DFT results

LiHg2Cl5 (P1) was studied in r2SCAN+rVV10, where its effective hole mass 13° away from the [1$\bar{1}$0] direction equals 1.5 m_e, its effective hole mass 2° away from the [111] direction equals 2.8 m_e and its effective hole mass 9° away from the [10$\bar{1}$] direction equals 7.7 m_e.

Within r2SCAN+rVV10, BrClHNa$_3$ (P2$_1$/m, monoclinic) is found to have an average QTAIM charge of Na of 0.86 e, an average QTAIM charge of H of -0.80 e, an average QTAIM charge of Br of -0.89 e and an average QTAIM charge of Cl of -0.90 e.

Cl$_2$S$_4$TaTl$_5$ (Amm2, orthorhombic) was studied in DFT-HSE06, where its calculated minimum vertical gap between the valence and conduction bands equals 2.51 eV, its calculated band gap in the presence of spin-orbit coupling equals 2.10 eV and its calculated E$_g$^dir (with SOC) equals 2.34 eV.

PS$_2$Y$_4$ (C2/m, monoclinic) was studied in DFT-r2SCAN, where its V/N equals 24.2 Å^3/atom.

CeEu2TaO6 (P21/c) was studied in r2SCAN+U shifted to the HSE06 gap, where its static refractive index n(0) equals 2.26, its optical permittivity ε$_{opt}$ equals 5.13, its optical constant n at 589 nm equals 2.65, its birefringence Δn at long wavelengths equals 0.039, its birefringence Δn at 589 nm equals 0.115 and its direct absorption onset at α = 1 μm⁻¹ equals 2.21 eV.

the Mg-In compound Mg$_{15}$In (P$\bar{6}$m2, hexagonal) was studied in DFT-r2SCAN (remark: metallic, and in good metals electrons carry most of the heat), where its bulk/shear modulus ratio equals 1.81, its P-wave velocity V$_P$ equals 5.67 km/s, its speed of sound (transverse waves) equals 3.20 km/s, its Debye sound velocity v$_D$ equals 3.56 km/s, its Debye temperature (Θ$_D$) equals 375 K and its κ$_{ph}$,min equals 0.84 W m-1 K-1.

Within DFT-r2SCAN, the europium platinum arsenide EuPt$_2$As$_2$ (P4/nmm, tetragonal) is found to have a ρλ figure of merit along the worst transport axis of 37.1 ×10⁻¹⁶ Ω m².

the Cr-Mn-Ru compound CrMn$_2$Ru$_3$ (C2/c, monoclinic) was studied in DFT-r2SCAN, where its magnitude of e²qQ/h at the Mn site equals 11.0 MHz and its highest-frequency Mn NQR line equals 3.17 MHz.

LaRhZnGe2 (I-4m2) was studied in DFT-r2SCAN, where its modulus of elasticity in shear equals 43.9 GPa, its Young's modulus (Y) equals 116 GPa, its negative ratio of transverse to axial strain equals 0.32, its theoretical density equals 7.93 g/cm³, its modulus of hydrostatic compression equals 108 GPa and its universal elastic anisotropy index equals 0.10.

Within DFT-r2SCAN, the Ba-Mg-Zn compound Ba$_3$Mg$_7$Zn$_4$ (C2/m, monoclinic) is found to have an unscreened Drude plasma frequency ħω_p of 2.87 eV, a smallest principal value of unscreened ħω_p of 2.37 eV, a lowest plasmon energy of 10.03 eV, a −Re(ε)/Im(ε) at a wavelength of 633 nm of 0.86, a solar absorptivity of the opaque material of 31 % and a visible light transmission (VLT) through a 10 nm film of 32 %.

Within r2SCAN+rVV10, the francium potassium sulfide FrKS (P4/nmm, tetragonal) is found to have a V/N of 36.0 Å^3/atom.

the Mg-In-Ga compound MgInGa$_6$ (Pmm2, orthorhombic) was studied in DFT-r2SCAN, where its interband ε$_2$ at 0.5 eV equals 163, its interband ε$_2$ at 0.75 eV equals 134, its interband ε$_2$ at 1 eV equals 95, its interband ε$_2$ at 1.25 eV equals 60, its interband ε$_2$ at 1.5 eV equals 47 and its interband ε$_2$ at 2 eV equals 29.

livingstonite (HgS$_8$Sb$_4$) was studied in r2SCAN+rVV10, where its average QTAIM charge of Hg equals 0.56 e, its average QTAIM charge of Sb equals 1.29 e and its average QTAIM charge of S equals -0.71 e.

FSe$_2$ (P1, triclinic) was studied in r2SCAN+rVV10, where its electron effective mass along a direction 2° from [1$\bar{1}$$\bar{1}$] equals 0.44 m_e, its conduction-band effective mass 25° off the bc-plane normal equals 0.54 m_e and its electron effective mass along a direction 20° from [110] equals 11 m_e.

the Li-Pd-Pt compound LiPdPt$_6$ (Fm$\bar{3}$m, cubic) was studied in DFT-r2SCAN, where its unscreened Drude plasma frequency ħω_p equals 6.45 eV, its −Re(ε)/Im(ε) at a wavelength of 633 nm equals 1.1, its solar absorptivity of the opaque material equals 21 %, its visible light transmission (VLT) through a 10 nm film equals 19 % and its mean imaginary dielectric constant ε₂ due to interband transitions at wavelengths of 800 to 2500 nm equals 59.

Within DFT-HSE06, the francium strontium antimonide FrSrSb (P4/nmm, tetragonal) is found to have a calculated E$_g$ of 1.64 eV.